the aqueous cleavage of the Si-H bond of SiH(SiH3)2-H (a cluster model of silicon) by two HF, 3 further explicit waters, etchant at 1 mol/L, its parts already together, associative path | DLPNO-CCSD(T)/CBS//B3LYP-D4 plus ωB97M-V/SMD solvation (remark: this method missed its lab check; in ωB97M-V/SMD it lies below a neighboring minimum, so is no barrier from that side) | ΔG_TS2 (Si-H breaking + H transfer, T = 25 °C, relative to the free reactants) 103.9 kJ mol⁻¹
initially bare Si(100), with buckled dimers (p(2×2)), after adding 10.2 Cl per nm², one impact of a neutral 25 eV Ar atom, incident along the normal, aimed at a point 0.1 Å from the highest atom, which is Cl, on a line that passes 0.10 Å from Cl 1.0 Å above the top and 1.68 Å from Si at the top, slab at 0 K, depths below the host's highest atom, negative above it | r2SCAN molecular dynamics (remark: one trajectory, not a mean) | Ek(projectile) at t = 86.1 fs 0.03 eV | Ek(projectile) at t = 127 fs 0.05 eV | Ek(projectile) at t = 211 fs 0.05 eV | Ek(projectile) at t = 295 fs 0.07 eV | Ek(projectile) at t = 337 fs 0.08 eV | Ek(projectile) at t = 421 fs 0.12 eV
amorphous In-Ga-Zn-O (In:Ga:Zn = 5:1:6), O atom (bonded to 1 In, 2 Ga and 1 Zn at 1.90 to 2.19 Å), undefected host, quenched structure no. 1 | r2SCAN (remark: such values missed their lab check; a learned potential made the glass) | ¹⁷O quadrupole coupling C_Q (eQV_zz/h) 2.67 MHz | asymmetry parameter η of the electric field gradient tensor 0.67
Se–Lu pair (neutral atoms, isolated), lowest-energy state found, zero impact parameter, as a function of c.m. collision energy | scalar-relativistic Hartree-Fock (remark: not checked against measurements) | closest-approach distance at 1000 eV 0.669 Å | closest-approach distance at 3000 eV 0.4924 Å
clean Al0.5Ga0.5As (110), reaction Ga(CH3)3(g) → Ga(CH3)2* + CH3* (dissociative adsorption; Ga(CH3)2 goes to the As atom and CH3 to the Ga atom) at two bonded surface atoms (bare Ga and bare As), 1.36 nm² slab cell | RPBE//r2SCAN+rVV10 (remark: not checked against measurements; one random arrangement of the alloy) | ΔE_rxn from the separated reactants to the product -0.10 eV
amorphous InZnO_x (In/Zn = 1/3), O atom (bonded to 1 In and 3 Zn; 3.40 Å from the defect) at an O vacancy holding one H (charge -1; as H on metal; the missing O was bonded to 1 In and 3 Zn; nearest metals Zn at 1.5 Å, Zn at 1.7 Å, Zn at 1.8 Å, Zn at 2.6 Å and Zn at 2.9 Å) | r2SCAN (remark: not checked against measurements; a learned potential made the glass; metals trap two of the electrons, and in HSE06 such forms are almost never as stable as charge +1; without the cell's charged background, about 0.2 eV higher per unit of positive charge; with the core hole its sign may differ) | O 1s XPS binding energy shift (initial-state approximation) referenced to the mean of all O sites in the defect-free film -0.33 eV | defect-induced initial-state shift in the O 1s binding energy of the same atom -0.16 eV
amorphous HfO2 film on amorphous In2O3, In atom (bonded to 5 O at 2.09 to 2.19 Å; 2.6 Å from the defect's centre; 2.4 Å into the amorphous In2O3 from the interface) at an O vacancy with added 2 H (charge +4; 2.1 Å into the amorphous In2O3 from the interface) in a stack | PBEsol ΔSCF on HSE06 geometries (remark: atoms' shifts narrowly missed their lab check; one small model of the interface; the passivant doesn't stay bonded at the defect) | core-level shift (CLS) of In 3d from its mean binding energy inside the pristine (defect-free) amorphous In2O3 0.26 eV | In 3d initial-state shift with respect to the average binding energy in the interior of the amorphous In2O3 without the defect 0.27 eV | core-hole relaxation contribution to the In 3d chemical shift vs. the defect-free a-In2O3 interior average -0.01 eV
Ge DB backed by three O atoms near the Ge(001)/GeO2 interface, 3.7 Å into the amorphous GeO2 from interface 2, total charge 0, reaction: Ge-H → bare Ge + H on a nearby anion | RPBE + transition-state theory with a kT/h prefactor (remark: one path at one site in one model; not checked against measurements) | log10 of the forward rate constant (s⁻¹) from the ZPE-corrected barrier at 125 °C 4.2 | log10 of the forward rate constant (s⁻¹) from the ZPE-corrected barrier at 400 °C 8.0
MgF2(s) (space group P42/mnm), etch reaction MgF2(s) + TMEDA(g) → MgF2(TMEDA)(g) (TMEDA = tetramethylethylenediamine) | ωB97M-V//r2SCAN+rVV10 (remark: only r2SCAN+rVV10 has a lab check's verdict) | overall reaction energy, normalized per atom removed 1.94 eV
zinc-blende SiGe (space group F-43m), interstitial Si, an ordered alloy, in its lowest form at each charge | HSE06 (remark: not checked against measurements) | formation energy relative to the unstrained crystal at -1.5% hydrostatic volume strain, charge +2, Fermi energy at the valence band edge 132 meV | formation energy relative to the unstrained crystal at +1.5% hydrostatic volume strain, charge +2, Fermi energy at the valence band edge -127 meV | strain-induced change in formation energy of the defect in charge state +2 with the Fermi level at the valence band maximum, most favourable orientation, (001) biaxial strain of -2% 417 meV | strain-induced change in formation energy of the defect in charge state +2 with the Fermi level at the valence band maximum, most favourable orientation, (001) biaxial strain of +2% 122 meV | ΔE_form (-1% strain, uniaxial stress ∥ [110], q = +2, EF at VBM, most stable orientation) 195 meV | ΔE_form (+1% strain, uniaxial stress ∥ [110], q = +2, EF at VBM, most stable orientation) 28 meV
the aqueous reaction CH3C(O)OOH + SiHF2(SiH3) → CH3COOH + SiHF2(OSiH3), undissociated molecules at 1 mol/L in pure water, no explicit solvent | ωB97M-V/SMD//B3LYP-D4 (remark: checked against only a few measurements) | change in Gibbs energy on reaction at 25 °C -555.5 kJ mol⁻¹ | ΔE_elec of reaction -562.2 kJ mol⁻¹
filled skutterudite Os4LaAs12, structure optimized with r2SCAN | LAK | G/A (ballistic) across (001) 0.221 ×10¹⁵ S/m² | G/A (ballistic) across (110) 0.226 ×10¹⁵ S/m² | G/A (ballistic) across (111) 0.236 ×10¹⁵ S/m²
Si–Cl bond-breaking reaction in water between NH3 and the Si(SiH3)3–Cl cluster model of halogen-etched Si, microsolvated by 3 extra waters, 1 mol/L etchant, associative route | ωB97M-V/C-PCM//B3LYP-D4 (remark: this method missed its lab check; rough, as its top isn't a saddle) | maximum Gibbs energy rise from the reactants or any minimum to a later transition state at 25 °C 44.2 kJ mol⁻¹ | common logarithm of the transition-state theory (TST) rate per bond per second in 1 molar etchant at 25 °C 5.1
tetragonal (P42/nmc) ZrO2 with Al on 12.5% of the cation sites, Ti on 6.25% of the cation sites and compensating vacancies on 3.12% of the O sites, stress-free, one quasi-random Zr26Al4Ti2O62 cell | LDA (remark: the same calculation in r2SCAN+rVV10 missed its lab check) | mean static dielectric constant at fixed strain 33.4 | minimum principal value of the static relative permittivity tensor at fixed strain 22.5 | intermediate principal value of the clamped static dielectric tensor 37.2 | largest eigenvalue of the static dielectric tensor at fixed strain 40.5
amorphous-phase In2O3, O atom (bonded to 4 In at 2.15 to 2.34 Å), undefected host, quenched structure no. 1 | r2SCAN (remark: such values missed their lab check; a learned potential made the glass) | ¹⁷O quadrupole coupling C_Q (eQV_zz/h) 4.73 MHz | asymmetry parameter η of the electric field gradient tensor 0.46
LaF3(0001) facet, reaction La* + 3 F* + 3 HNMe2(g) → La vacancy + La(NMe2)3(g) + 3 HF(g) at a top La atom (originally bonded to 9 F), lateral cell area of 1.33 nm² | ωB97M-V//r2SCAN+rVV10 (remark: r2SCAN+rVV10 missed its lab check on which materials etch) | overall reaction energy, normalized per atom removed 11.14 eV
the gas-phase dissociative electron attachment e⁻ + TaF4(NHMe) → TaF4 + NHMe⁻ | ωB97M-V//ωB97X-D3(BJ) (remark: not checked against measurements) | reaction threshold energy from thermochemistry at 0 K 3.60 eV
InGaZnO4 quenched into the amorphous state at 270 K ps⁻¹, O atom (bonded to 2 In, 1 Ga and 1 Zn; 3.01 Å from the defect) at an O vacancy (charge 0; the missing O was bonded to 2 In and 1 Ga; nearest metals In at 1.7 Å, In at 2.1 Å, Ga at 2.4 Å, Ga at 3.1 Å and Ga at 3.4 Å) | LAK on r2SCAN geometries (remark: such values missed their lab check; a learned potential made the glass; the structure isn't a minimum in HSE06) | ¹⁷O quadrupole coupling C_Q (eQV_zz/h) -1.33 MHz
BPSG dielectric containing three boron and two phosphorus atoms per 14 silicon atoms (represented by Si28B6P4O75), reaction B-O + H2 → B-H + H-O of one molecule with one B-O bond, one typical site, d(B–O) = 1.35 Å, ∠B–O–Si = 149°, attacked B coordination 3 O, leaving O coordination 1 B + 1 Si | r2SCAN on r2SCAN+rVV10 geometries (remark: barely checked against measurements; the glass is a bond-switching model; probably about 0.2 eV too low, to judge by coupled cluster on molecules; the attacked bond doesn't fully break) | ETS (vs. free gas + empty glass) 2.24 eV | ΔE‡ relative to the molecule's lowest minimum beside the bond 2.24 eV
β-Si3N4(0001) with NH2 and NH coverages of 6.0 and 6.0 nm⁻², etch step (*N)2SnF2 + HCl(g) → (*N)SnClF2 + *NH (HCl breaking the Sn-N back bond; once the site has reacted with 1 HF; Sn in place of the reacting Si atom; the site also has a dative bond to *NH2), periodic slab with a lateral area of 1.50 nm² | r2SCAN+rVV10 (remark: charges from the smooth valence density) | total QTAIM charge of the gas-derived atoms with the reaction products adsorbed -0.10 e
amorphous-phase Ga2O3, O atom (bonded to 3 Ga at 1.85 to 2.13 Å), undefected host, quenched structure no. 3 | r2SCAN (remark: such values missed their lab check; a learned potential made the glass; the sign means little, as η is near 1) | ¹⁷O quadrupole coupling C_Q (eQV_zz/h) -3.33 MHz | asymmetry parameter η of the electric field gradient tensor 0.97
N_O in amorphous In-Ga-Zn-O (In:Ga:Zn = 1:2:1), Fermi level at Ec, reference states 1/2 N2 and 1/2 O2, first shell of the O site before defect formation: Ga 1.88 Å, Zn 2.03 Å, Zn 2.12 Å, In 2.32 Å | r2SCAN (remark: a learned potential made the glass; not checked against measurements, and a related check on crystals missed; one site in one model) | energy of formation for charge state +1 5.87 eV | energy of formation for charge state -1 3.43 eV
N-doped m-ZrO2 (P21/c), 3.12% of anion sites substituted, with 1.56% compensating O vacancies, fully relaxed Zr32O61N2 supercell | r2SCAN | mean static dielectric constant at fixed strain 20.2 | minimum principal value of the static relative permittivity tensor at fixed strain 17.1 | intermediate principal value of the clamped static dielectric tensor 21.2 | largest eigenvalue of the static dielectric tensor at fixed strain 22.2
SiH2I2 on amorphous SiO2 with 4.1 Si-CH3 groups/nm², undissociated, 0.69 molecules/nm² | RPBE-D3//r2SCAN+rVV10 (remark: not checked against measurements; one small patch, and a learned potential made the glass) | adsorption energy E_ads (negative = exothermic) -0.54 eV